Formula, Space group, Case, Method, Remark, Substitution energy E_sub [eV]
Ga2AlAs2Sb, Pmn21, "Sn substituting for Sb, 1 in 4", PBE+D3(BJ), doubtful: it includes the strain energy of another functional's geometry, 0.73
copper thallium telluride Cu₂TlTe₂, I4/mmm, "Cd replacing Cu, 1 of 10 replaced", MACE-MPA-0 (machine-learned potential), -, -0.20
Al3P2As, P1, "Se substituting for As (site 1 of 2), 1 in 4", RPBE, doubtful: it includes the strain energy of another functional's geometry, 0.41
tin rhenium sulfide SnReS₄, P-6m2, "I replacing S (next to 3 Re), 1 of 16 replaced", PBE+D3(BJ), -, 1.19
hP12-WB₂, P6₃/mmc, "P replacing B (site 2 of 3), 1 of 32 replaced", DFT-PBE, -, 4.55
TaMoS2Te2, P-6m2, "Sb substituting for Mo, 1 in 4", PBE+D3(BJ), -, 3.40
indium gallium zinc oxide InGaZnO₄, R3m, "Cd replacing Ga, 1 of 4 replaced", PBE+D3, doubtful: it includes the strain energy of another functional's geometry, 3.61
Ga3PAs2, P3m1, "S substituting for P, 1 in 4", PET-OMAD-S+D3(BJ) (machine-learned potential), -, -0.38
Ir-Cu-Al compound IrCuAl₄, I422, "Ru replacing Ir, 1 of 4 replaced", MACE-MPA-0 (machine-learned potential), -, 0.46
K2NiF4, I4/mmm, "Mg substituting for Ni, 1 in 4", DFT-PBE, -, -5.23
Ga2InP3, P3m1, "Ti substituting for Ga (site 1 of 2), 1 in 8", DFT-r2SCAN, -, 0.27
lithium copper vanadium sulfide Li₂CuVS₄, P-42m, "Mo replacing vanadium, 1 of 4 replaced", DFT-PBE, doubtful: it includes the strain energy of another functional's geometry, 1.58
CuO, P42/mmc, "N substituting for O, 1 in 16", SevenNet-0 (machine-learned potential), -, 2.64
tin platinum selenide Sn₂PtSe₆, P-3m1, "Al replacing Sn, 1 of 8 replaced", PBE+D3(BJ), doubtful, -0.98
yttrium scandium indium nitride YSc₄InN₆, Cm, "Hf replacing Sc (site 3 of 4), 1 of 8 replaced", PET-OMat-S (machine-learned potential), -, -0.16
Li-Hg compound LiHg₃, P6₃/mmc, "Cd replacing Li, doped at 1 in 6, biaxially strained by +1.2% in the (0001) plane", AM05, doubtful: it includes the strain energy of another functional's geometry, 1.46
ordered CsCl₀.₅Br₀.₅, R-3m, "S replacing Br, 1 of 7 replaced", DFT-PBE, -, 3.13
CdHgTe2, P3m1, "Ga substituting for Hg, 1 in 9", DFT-PBEsol, -, 0.14
lithium iron phosphide LiFeP, P4/nmm, "S replacing P, 1 of 8 replaced", DFT-PBE, -, -0.15
novgorodovaite (CaCH₂O₃Cl), -, "Sc replacing Ca, 1 of 4 replaced", DFT-r2SCAN, -, 0.89
In₆P₅As, P3m1, "Ge replacing P (site 5 of 5), 1 of 15 replaced", PBE+D3, doubtful: it includes the strain energy of another functional's geometry, 1.45
K₃SbTe₄, I-43m, "As replacing Te, 1 of 16 replaced", DFT-PBEsol, -, 1.63
InAlO3, R3c, "Ge substituting for In, 1 in 8", DFT-PBEsol, -, 1.56
ordered Mg₀.₂Cd₀.₆Zn₀.₂Te, Cm, "Bi replacing Te (next to 1 Cd and 3 Mg), 1 of 15 replaced", DFT-PBEsol, -, 2.40